DFT results

[r2SCAN+rVV10//rev-vdW-DF2] atomic F adsorbed on N-terminated ε-TaN(10-11) (remark: the same calculation in rev-vdW-DF2 missed its lab check on binding energies): harmonic free energy of adsorption at 10 Pa (200 °C) = -5.22 eV, harmonic free energy of adsorption at 10 Pa (300 °C) = -5.01 eV, harmonic free energy of adsorption at 10 Pa (400 °C) = -4.80 eV
[rev-vdW-DF2] Ru(0001) with adsorbed CH2C(OH)CHCO (remark: this method missed its lab check on binding energies): harmonic free energy of adsorption at 10 Pa (200 °C) = -2.00 eV, harmonic free energy of adsorption at 10 Pa (300 °C) = -1.68 eV, harmonic free energy of adsorption at 10 Pa (400 °C) = -1.37 eV
[optB88-vdW//rev-vdW-DF2] AlF adsorbed on Ir(111) (remark: the same calculation in rev-vdW-DF2 missed its lab check on binding energies): harmonic free energy of adsorption at 10 Pa (200 °C) = -2.15 eV, harmonic free energy of adsorption at 10 Pa (300 °C) = -1.92 eV, harmonic free energy of adsorption at 10 Pa (400 °C) = -1.69 eV
[optB88-vdW//rev-vdW-DF2] CH3 adsorbed on Mo/N-terminated β-Mo2N(001) (remark: the same calculation in rev-vdW-DF2 missed its lab check on binding energies): harmonic free energy of adsorption at 10 Pa (200 °C) = -1.00 eV, harmonic free energy of adsorption at 10 Pa (300 °C) = -0.76 eV, harmonic free energy of adsorption at 10 Pa (400 °C) = -0.52 eV
[rev-vdW-DF2] AlCl3 adsorbate on Al3Ta(110), Al-terminated (remark: this method missed its lab check on binding energies): harmonic free energy of adsorption at 10 Pa (200 °C) = -1.05 eV, harmonic free energy of adsorption at 10 Pa (300 °C) = -0.80 eV, harmonic free energy of adsorption at 10 Pa (400 °C) = -0.55 eV
[r2SCAN+rVV10//rev-vdW-DF2] Pt(111) with adsorbed CO2 (remark: the same calculation in rev-vdW-DF2 missed its lab check on binding energies): harmonic free energy of adsorption at 10 Pa (200 °C) = 0.68 eV, harmonic free energy of adsorption at 10 Pa (300 °C) = 0.87 eV, harmonic free energy of adsorption at 10 Pa (400 °C) = 1.05 eV
[optB88-vdW//rev-vdW-DF2] CpH adsorbed on Si-terminated NiSi2(111) (remark: the same calculation in rev-vdW-DF2 missed its lab check on binding energies): harmonic free energy of adsorption at 10 Pa (200 °C) = -0.07 eV, harmonic free energy of adsorption at 10 Pa (300 °C) = 0.22 eV, harmonic free energy of adsorption at 10 Pa (400 °C) = 0.50 eV
[RPBE//rev-vdW-DF2] CH3NC(CH3)NCH2 adsorbed on Ru/Si-terminated CsCl-type RuSi(110) (remark: the same calculation in rev-vdW-DF2 missed its lab check on binding energies): harmonic free energy of adsorption at 10 Pa (200 °C) = 0.55 eV, harmonic free energy of adsorption at 10 Pa (300 °C) = 0.86 eV, harmonic free energy of adsorption at 10 Pa (400 °C) = 1.16 eV
[RPBE//rev-vdW-DF2] Al(C2H5)I2 adsorbate on Al-terminated γ-TiAl (110) (remark: the same calculation in rev-vdW-DF2 missed its lab check on binding energies; some starts fell apart, so it may be short-lived): harmonic free energy of adsorption at 10 Pa (200 °C) = 0.42 eV, harmonic free energy of adsorption at 10 Pa (300 °C) = 0.70 eV, harmonic free energy of adsorption at 10 Pa (400 °C) = 0.98 eV
[RPBE//rev-vdW-DF2] Si2H6 adsorbed on Si/Ti-terminated C54-TiSi2(131) (axes a < b < c) (remark: the same calculation in rev-vdW-DF2 missed its lab check on binding energies): harmonic free energy of adsorption at 10 Pa (200 °C) = 0.55 eV, harmonic free energy of adsorption at 10 Pa (300 °C) = 0.81 eV, harmonic free energy of adsorption at 10 Pa (400 °C) = 1.06 eV
[optB88-vdW//rev-vdW-DF2] SiI2 on the Si/Ti-terminated (0001) surface of Ti5Si3 (remark: the same calculation in rev-vdW-DF2 missed its lab check on binding energies; the program warned about an electronic state; some starts fell apart, so it may be short-lived): harmonic free energy of adsorption at 10 Pa (200 °C) = -2.50 eV, harmonic free energy of adsorption at 10 Pa (300 °C) = -2.23 eV, harmonic free energy of adsorption at 10 Pa (400 °C) = -1.96 eV
[RPBE//rev-vdW-DF2] Al(CH3CH(CH3)O)(N(CH3)2)2 adsorbed on Al-terminated Al3Ti(110) (remark: the same calculation in rev-vdW-DF2 missed its lab check on binding energies): harmonic free energy of adsorption at 10 Pa (200 °C) = 0.66 eV, harmonic free energy of adsorption at 10 Pa (300 °C) = 1.01 eV, harmonic free energy of adsorption at 10 Pa (400 °C) = 1.37 eV
[r2SCAN+rVV10//rev-vdW-DF2] SiH3Cl adsorbed on Si-terminated TaSi2(10-12) (remark: the same calculation in rev-vdW-DF2 missed its lab check on binding energies): harmonic free energy of adsorption at 10 Pa (200 °C) = 0.19 eV, harmonic free energy of adsorption at 10 Pa (300 °C) = 0.44 eV, harmonic free energy of adsorption at 10 Pa (400 °C) = 0.70 eV
[r2SCAN+rVV10//rev-vdW-DF2] Mo(111) with adsorbed HF (remark: the same calculation in rev-vdW-DF2 missed its lab check on binding energies): harmonic free energy of adsorption at 10 Pa (200 °C) = 0.33 eV, harmonic free energy of adsorption at 10 Pa (300 °C) = 0.53 eV, harmonic free energy of adsorption at 10 Pa (400 °C) = 0.73 eV
[rev-vdW-DF2] CpH adsorbed on Sc/Si-terminated ScSi(010) (axes c < a < b) (remark: this method missed its lab check on binding energies): harmonic free energy of adsorption at 10 Pa (200 °C) = -0.22 eV, harmonic free energy of adsorption at 10 Pa (300 °C) = 0.04 eV, harmonic free energy of adsorption at 10 Pa (400 °C) = 0.29 eV
[r2SCAN+rVV10//rev-vdW-DF2] MoF3 adsorbed on Si-terminated tetragonal MoSi2(112) (remark: the same calculation in rev-vdW-DF2 missed its lab check on binding energies): harmonic free energy of adsorption at 10 Pa (200 °C) = -2.03 eV, harmonic free energy of adsorption at 10 Pa (300 °C) = -1.74 eV, harmonic free energy of adsorption at 10 Pa (400 °C) = -1.45 eV